DFT results

## TaPd2Ag (P4/mmm, no. 123)
r2SCAN meta-GGA results
mean Bader charge on tantalum atoms: 1.13 e
mean Bader charge on palladium atoms: -0.58 e
mean Bader charge on silver atoms: 0.03 e

## Hf6MnZn5 (Immm)
r2SCAN meta-GGA results
mean Bader charge on hafnium atoms: 1.14 e
mean Bader charge on manganese atoms: -1.44 e
mean Bader charge on zinc atoms: -1.07 e

## Pb2O(SO4) (C2/m)
r2SCAN meta-GGA results
mean Bader charge on lead atoms: 1.46 e
mean Bader charge on sulfur atoms: 4.05 e
mean Bader charge on oxygen atoms: -1.39 e

## Ca2Ta2VO8 (C2/c, no. 15)
r2SCAN+U results
mean Bader charge on calcium atoms: 1.58 e
mean Bader charge on tantalum atoms: 2.94 e
mean Bader charge on vanadium atoms: 1.60 e
mean Bader charge on oxygen atoms: -1.33 e